* InGaZnO4 quenched into the amorphous state at 270 K ps⁻¹, Zn atom (neighbours O at 1.87, 1.98, 2.04 and 2.31 Å; nearest metal Zn at 2.77 Å; 2.53 Å from the defect) at interstitial H (charge +1; as a hydroxyl; nearest metals Ga at 2.3 Å, Zn at 2.5 Å, Zn at 2.6 Å, Ga at 2.6 Å and Zn at 2.8 Å): LAK on r²SCAN geometries (remark: such values missed their lab check; a learned potential made the glass; includes a lasting rearrangement of the glass) ⁶⁷Zn NQCC (C_Q) 32.4 MHz, electric field gradient asymmetry parameter 0.82